Within HSE03, tetragonal MgTiCu₂ (P4/mmm) is found to have a DOS near E_F (about ±0.2 eV) of 0.456 states/eV per atom, a spin polarization near the Fermi level of 13.24 % and a maximum local spin moment of 0.614 Bohr magnetons. rhombohedral Ag₂HfWO₆ (R3̄) was studied in HSE06, where its calculated E_g equals 3.10 eV. Within HSE06, hexagonal Ti₆In₂P (P6̄2m) is found to have a calculated E_g of 0.00 eV. Within r2SCAN+rVV10, hexagonal ScSe (P6₃/mmc) (using the ScTe cell parameters) is found to have a DOS near E_F (about ±0.2 eV) of 0.820 states/eV per atom and a mean Fermi speed of 2.980 10⁵ m/s.